Calculations on Nb8Cu (Fmmm) with r2SCAN+SOC yield a density of states within about 0.4 eV of the Fermi level of 1.020 states/eV per atom.
With r2SCAN+SOC, we obtain for As substituting for Ge in beta-MoGe2 (I4/mmm) (1 in 18) a density of states within about 0.4 eV of the Fermi level of 0.222 states/eV per atom.
With MS0, we obtain for a gold atom occupying a molybdenum lattice site in beta-MoB (7.14% Au) a density of states within about 0.4 eV of the Fermi level of 0.401 states/eV per atom.
With vdW-DF, we obtain for a neutral bismuth monovacancy (site 2 of 2) in InBi4Se7 (P-3m1) (36-atom cell) (remark: doubtful: the average over energy may be far from the value at the Fermi level itself, and can even change the other way) a density of states within about 0.4 eV of the Fermi level of 0.430 states/eV per atom.
Calculations on ZrTa3C4 (I4/mmm) with HSE06 yield a density of states within about 0.4 eV of the Fermi level of 0.247 states/eV per atom.
Calculations on a neutral Pt interstitial in Y2PtN2 (I4/mmm) (25-atom cell) with r2SCAN+SOC yield a density of states within about 0.4 eV of the Fermi level of 0.131 states/eV per atom.
With PBEsol, we obtain for a neutral carbon monovacancy (site 1 of 3) in Zr8C4O3 (C2/m) (30-atom cell) a density of states within about 0.4 eV of the Fermi level of 0.449 states/eV per atom.
Calculations on FePtTe4 (P2/m) with r2SCAN yield a density of states within about 0.4 eV of the Fermi level of 0.408 states/eV per atom, a spin polarisation near the Fermi level of -26.68 % and a largest spin moment on one atom of 1.344 μB.
Calculations on a hafnium atom occupying a titanium lattice site in Ti2Nb3Ge3 (P63/mcm) (1 in 8) with r2SCAN-L yield a density of states within about 0.4 eV of the Fermi level of 0.877 states/eV per atom.
Calculations on a neutral scandium monovacancy (8-fold site) in Sc3Si5 (P1) (32-atom cell) with SCAN+rVV10 yield a density of states within about 0.4 eV of the Fermi level of 0.336 states/eV per atom.
Calculations on LaPt2SnP (Cmme) with r2SCAN+D3(BJ)-ATM (remark: doubtful: the average over energy may be far from the value at the Fermi level itself, and can even change the other way) yield a density of states within about 0.4 eV of the Fermi level of 0.455 states/eV per atom.
Calculations on a neutral carbon monovacancy in Zr5TaC2N4 (P-6m2) (48-atom cell) with HSE06 yield a density of states within about 0.4 eV of the Fermi level of 0.211 states/eV per atom.
Calculations on Si substituting for Ga in Ba2Mg6Ga3 (P31m) (1 in 9) with r2SCAN yield a density of states within about 0.4 eV of the Fermi level of 0.589 states/eV per atom.
Calculations on a neutral copper monovacancy (next to 8 Cu and 4 Pd) in RhPdCu6 (P4/mmm) (32-atom cell) with SG4 yield a density of states within about 0.4 eV of the Fermi level of 0.716 states/eV per atom.
With PBEsol, we obtain for In3BiTe2 (I4/mmm) a density of states within about 0.4 eV of the Fermi level of 0.360 states/eV per atom.
With LDA, we obtain for La6BiSb3Te2 (P-1) a density of states within about 0.4 eV of the Fermi level of 0.352 states/eV per atom.